Computed values

DFT-PBE gives TiFe6Co3 (Pmmm) a max. atomic moment of 2.68 μ_B, a magnetisation μ$_{0M}$ of 1.84 T, an absolute spin polarisation at the Fermi level of 2 % and a min(E$_{non}$-FM) − E$_{FM}$ of 18 meV per magnetic atom.

r2SCAN+U gives Ba2 Co3 O7 (P-42$_{1}$m, No. 113) (remark: the magnetic order is undecided) a max. atomic moment of 2.89 μ_B and a magnetisation μ$_{0M}$ of 0.00 T.

r2SCAN+U gives Fe2 O11 Sr2 W2 (R32, No. 155) a max. atomic moment of 3.75 μ_B, a magnetisation μ$_{0M}$ of 0.00 T and a min(E$_{non}$-FM) − E$_{FM}$ of -33 meV per magnetic atom.

DFT (r2SCAN) gives Mn3NbO6 (P1) a max. atomic moment of 4.04 μ_B, a magnetisation μ$_{0M}$ of 0.00 T and a min(E$_{non}$-FM) − E$_{FM}$ of -58.7 meV per magnetic atom.

r2SCAN+U gives MgNiTi2O6 (R3) a max. atomic moment of 1.69 μ_B, a magnetisation μ$_{0M}$ of 0.00 T and a min(E$_{non}$-FM) − E$_{FM}$ of -1 meV per magnetic atom.

DFT (r2SCAN) predicts that Al1 Mn2 Mo1 (Fm-3m, No. 225) has a max. atomic moment of 3.39 μ_B, a magnetisation μ$_{0M}$ of 1.07 T, an absolute spin polarisation at the Fermi level of 15 % and a min(E$_{non}$-FM) − E$_{FM}$ of 63.2 meV per magnetic atom.

DFT (r2SCAN) predicts that Ag2 Fe1 O4 (Fd-3m, No. 227) has a max. atomic moment of 1.38 μ_B, a magnetisation μ$_{0M}$ of 0.00 T and a min(E$_{non}$-FM) − E$_{FM}$ of -11 meV per magnetic atom.

DFT (r2SCAN) gives As1 Ba2 Co1 O6 (R-3m, No. 166) (remark: the magnetic order is undecided) a max. atomic moment of 2.67 μ_B, a magnetisation μ$_{0M}$ of 0.04 T, an absolute spin polarisation at the Fermi level of 48 % and a min(E$_{non}$-FM) − E$_{FM}$ of -5 meV per magnetic atom.

DFT (r2SCAN) gives Gd2NiPd3Sn2 (Pn-3m) a max. atomic moment of 7.06 μ_B, a magnetisation μ$_{0M}$ of 0.00 T, an absolute spin polarisation at the Fermi level of 0.0 % and a min(E$_{non}$-FM) − E$_{FM}$ of -5 meV per magnetic atom.

r2SCAN+U+rVV10 predicts that beta-TiBr$_{3}$ (P6$_{3}$/mcm, No. 193) has a max. atomic moment of 0.80 μ_B, a magnetisation μ$_{0M}$ of 0.00 T and a min(E$_{non}$-FM) − E$_{FM}$ of -150 meV per magnetic atom.

r2SCAN+rVV10 gives CuNi2S4 (Fd-3m) a max. atomic moment of 0.50 μ_B, a magnetisation μ$_{0M}$ of 0.11 T, an absolute spin polarisation at the Fermi level of 89 % and a min(E$_{non}$-FM) − E$_{FM}$ of 16 meV per magnetic atom.

DFT (r2SCAN) gives CrV2O5 (Cc) a max. atomic moment of 2.43 μ_B, a magnetisation μ$_{0M}$ of 0.87 T, an absolute spin polarisation at the Fermi level of 100 % and a min(E$_{non}$-FM) − E$_{FM}$ of 24 meV per magnetic atom.